| Formula | Symmetry | Case | Method | Remark | Result |
|---|---|---|---|---|---|
| In2AlNSb2 | P3m1 | - | GGA-PBEsol | - | ΔEf 0.08 eV/atom |
| tetragonal FePdPt2 | P4/mmm, #123 | - | GGA-PBEsol | - | average volume per atom 14.2 Å³ per atom |
| orthorhombic TiNb2Mo3 | Cmmm, #65 | - | r2SCAN+D3(BJ)+SOC | - | calculated band gap Eg 0.00 eV |
| cubic IrSi2 | Fm-3m, #225 | - | r²SCAN | - | average DOS within approximately ±0.2 eV of the Fermi level 0.314 states/eV per atom; avg. Fermi velocity vF 8.678 10⁵ m/s; free-carrier plasma energy averaged over all directions 6.650 eV; product of resistivity and electron mean free path, averaged over directions 10.61 10⁻¹⁶ Ω m² |
| tetragonal CrRh2Sn | I4/mmm, #139 | - | PBEsol+SOC | - | net magnetization 0.00 μB per atom |
| rhombohedral KPt2Se3 | R-3m, #166 | with the lattice vectors of RbPt2Se3 | r²SCAN | - | lowest zone-center optical phonon frequency (negative if imaginary) 47.27 1/cm |
| monoclinic molybdenum tetraphosphide (MoP4) | C2/m, #12 | - | rSCAN | - | average DOS within approximately ±0.2 eV of the Fermi level 0.293 states/eV per atom |
| tetragonal ordered AgZn0.5Cd0.5 | I-4m2, #119 | with the lattice vectors of Ag2ZnIn | GGA-PBEsol | - | in-plane ρλ product 8.451 10⁻¹⁶ Ω m² |
| hexagonal HfMoSi | P-62m, #189 | - | r²SCAN | - | average DOS within approximately ±0.2 eV of the Fermi level 0.992 states/eV per atom |
| monoclinic Ca2N2S | C2/c, #15 | -0.8% uniaxial deformation along [010] | SevenNet-l3i5 (machine-learned potential) | - | average volume per atom 17.5 Å³ per atom |
| Sr3Ag2Zn2P4 | P-3m1 | - | optB88-vdW | doubtful: it includes the strain energy of another functional's geometry | ΔEf -0.77 eV/atom |
| orthorhombic Sr3AsP | Pmmn, #59 | - | evGW@r2SCAN | - | calculated band gap Eg 1.41 eV |
| orthorhombic HfSeH2 | Pmn21, #31 | -1% uniaxial deformation along [100] | PET-OMAD-S (machine-learned potential) | - | lowest zone-center optical phonon frequency (negative if imaginary) 101.8 1/cm |
| tetragonal Al4C2SSe | I-4, #82 | - | vdW-DF2 | - | calculated band gap Eg 1.89 eV |
| trigonal Hf2CN4 | P-3m1, #164 | - | RPA@r2SCAN | - | ΔEf -1.12 eV/atom |
| monoclinic MgCd5S6 | Cm, #8 | biaxial ε∥ = -3.6%, (010) plane | BEEF-vdW | - | average volume per atom 25.0 Å³ per atom |